* monoclinic Sn<sub>2</sub>Pb<sub>2</sub>Se<sub>2</sub>STe in No. 8: r2SCAN (remark: without LO-TO splitting) highest phonon wavenumber at q = 0 (without LO–TO splitting) 176 cm-1
* Ta4ZnGeC2 in P-6m2: r2SCAN resistivity ρ at 300 K 63.0 micro-ohm cm
* tetragonal AuCaBa<sub>2</sub> in No. 123, same cell size and shape as Ba<sub>2</sub>SrAu: r2SCAN+SOC density of states within about 0.2 eV of the Fermi energy 1.042 states/eV per atom, mean magnitude of the group velocity on the Fermi surface 3.116 10⁵ m/s
* orthorhombic In<sub>2</sub>Ir<sub>2</sub>B in No. 71: LDA density of states within about 0.2 eV of the Fermi energy 0.315 states/eV per atom
* RbTaOBr4 in C2: r2SCAN+D3(BJ) average volume per atom 28.1 Å³ per atom
* orthorhombic HgCd<sub>2</sub>S<sub>2</sub>Te in No. 44, +1.5% (010) biaxial strain: PBEsol elastic strain energy 3.133 meV/atom, average in-plane stress (tensile positive) 1.211 GPa
* A15 AlMo<sub>3</sub> in No. 223: mBEEF density of states within about 0.4 eV of the Fermi energy 0.418 states/eV per atom
* rhombohedral Na<sub>2</sub>KAs in No. 160: PET-MAD-S 1.6 (machine-learned potential) Hill shear modulus 10.17 GPa, E<sub>Hill</sub> 24.98 GPa, elastic tensor component C<sub>11</sub> 46.10 GPa, elastic tensor component C<sub>12</sub> 12.08 GPa, elastic tensor component C<sub>13</sub> 1.63 GPa, elastic tensor component C<sub>33</sub> 24.85 GPa
* Mg₄SSeTe₂ in R3m, rhombohedral: PBEsol crystallographic density D<sub>x</sub> 3.369 g/cm³, average nearest-neighbor distance 2.595 Å, a 4.311 Å, c 42.58 Å, ⟨d<sub>NN</sub>⟩ (Mg site, 4-fold coordination) 2.653 Å
* B2AsP in P-4m2, 3 + 3 superlattice: CHGNet 0.3.0 (machine-learned potential) average volume per atom 12.8 Å³ per atom
* tetragonal ScTe in No. 129: r2SCAN+SOC E<sub>f</sub> -1.29 eV atom⁻¹
* triclinic Sn<sub>2</sub>SiGeSe<sub>8</sub> in No. 2: LDA (remark: doubtful: it includes the strain energy of another functional's geometry) E<sub>f</sub> -0.26 eV atom⁻¹